formula, space group, functional, calculated bandgap energy [eV]
BiZn₄Sb₇O₁₆, P1, DFT-HSE06, 3.11